Calculated properties

r2SCAN on HSE06 geometries predicts that Sn substituting for Hf adjacent to Ti substituting for Hf (Sn_Hf–Ti_Hf) in m-HfO₂ (charge +1, spin 1/2, about C1 symmetry, nucleus: O with 3 Hf at 2.03 to 2.15 Å, 2.72 Å from the atom with the most spin) has a ¹⁷O quadrupole coupling constant of 0.95 MHz and a spin density integrated over the atom's Voronoi cell of 0.056 electrons.

r2SCAN on HSE06 geometries predicts that Ga on Al's site next to interstitial O in alpha-Al2O3 (space group R-3c) (charge +1, spin 1/2, about C1 symmetry, nucleus: O with 4 Al at 1.85 to 2.05 Å, 2.26 Å from the atom with the most spin) has a ¹⁷O quadrupole coupling constant of 1.30 MHz and a spin density integrated over the atom's Voronoi cell of 0.134 electrons.

HSE06 hybrid DFT predicts that Al substituting for Zr adjacent to the O vacancy (Al_Zr–V_O) in m-ZrO₂ (charge 0, spin 1/2, on the O site with 3 Zr at a mean 2.09 Å, about C1 symmetry, nucleus: O with 1 Al at 1.92 Å and 2 Zr at 2.04 to 2.07 Å, 3.7 Å from the atom with the most spin) (remark: the sign means little, as η is near 1) has a ¹⁷O quadrupole coupling constant of 0.54 MHz and an EFG asymmetry parameter η of 0.98.